G₀W₀@HSE06 with spin-orbit coupling gives Sn6S5 (C2/m) an E_inv (G0W0, negative for inverted bands) of 0.63 eV and a G₀W₀ margin of the topological class of 0.63 eV.
G₀W₀@HSE06 with spin-orbit coupling gives BeZnSi2As4 (I-4) an E_inv (G0W0, negative for inverted bands) of 2.03 eV and a G₀W₀ margin of the topological class of 2.03 eV.
G₀W₀@HSE06 with spin-orbit coupling predicts that HfCr2 (Fd-3m) has an E_inv (G0W0, negative for inverted bands) of -1.94 eV and a G₀W₀ margin of the topological class of 0.22 eV.
G₀W₀@HSE06 with spin-orbit coupling gives Pb3SnTe4 (Pm-3m, #221) an E_inv (G0W0, negative for inverted bands) of -0.15 eV and a G₀W₀ margin of the topological class of 0.15 eV.
G₀W₀@HSE06 with spin-orbit coupling predicts that zinc-blende GaBi has an E_inv (G0W0, negative for inverted bands) of -1.85 eV and a G₀W₀ margin of the topological class of 1.85 eV.
G₀W₀@HSE06 with spin-orbit coupling predicts that Ge2SiAs3 (C2/m) has an E_inv (G0W0, negative for inverted bands) of 1.63 eV and a G₀W₀ margin of the topological class of 1.63 eV.
G₀W₀@HSE06 with spin-orbit coupling gives SrGa2Te4 (Cccm) an E_inv (G0W0, negative for inverted bands) of 2.11 eV and a G₀W₀ margin of the topological class of 2.11 eV.
G₀W₀@HSE06 with spin-orbit coupling predicts that diamond cubic Si (Fd-3m) has an E_inv (G0W0, negative for inverted bands) of 3.55 eV and a G₀W₀ margin of the topological class of 3.55 eV.
G₀W₀@HSE06 with spin-orbit coupling predicts that CdIn4P4Se (R3m) has an E_inv (G0W0, negative for inverted bands) of 1.39 eV.
G₀W₀@HSE06 with spin-orbit coupling predicts that Pb6Se5 (C2/m) has an E_inv (G0W0, negative for inverted bands) of -0.42 eV and a G₀W₀ margin of the topological class of 0.00 eV.
G₀W₀@HSE06 with spin-orbit coupling predicts that rock-salt ScAs (Fm-3m) has an E_inv (G0W0, negative for inverted bands) of 0.69 eV and a G₀W₀ margin of the topological class of 0.69 eV.
G₀W₀@HSE06 with spin-orbit coupling gives IrAl5 (I4/mcm) an E_inv (G0W0, negative for inverted bands) of 1.16 eV and a G₀W₀ margin of the topological class of 1.16 eV.
G₀W₀@HSE06 with spin-orbit coupling predicts that Y2MgSn2 (P4/mbm, #127) has an E_inv (G0W0, negative for inverted bands) of -0.70 eV and a G₀W₀ margin of the topological class of 0.02 eV.
G₀W₀@HSE06 with spin-orbit coupling gives monoclinic GaTe an E_inv (G0W0, negative for inverted bands) of 2.03 eV and a G₀W₀ margin of the topological class of 2.03 eV.